Q: What does r2SCAN+rVV10 give for a vacuum-separated HfO2 (001) slab containing 6 cation planes and constructed from the non-centrosymmetric orthorhombic structure (space group Pca2_1) (polar axis c, in-plane lattice relaxed, with areas as cut, with 1 × (OH⁻ added on the positive face and H⁺ added on the negative face) per 26 Å² cell) (remark: not checked against measurements)?
A: The effective coordination number in cation layer 1 (counted from the polarization's positive face) is 5.6, the effective coordination number in cation layer 2 (counted from the polarization's positive face) is 6.8, the effective coordination number in cation layer 3 (counted from the polarization's positive face) is 6.8, the effective coordination number in cation layer 4 (counted from the polarization's positive face) is 6.8, the effective coordination number in cation layer 5 (counted from the polarization's positive face) is 6.7 and the effective coordination number in cation layer 6 (counted from the polarization's positive face) is 5.8.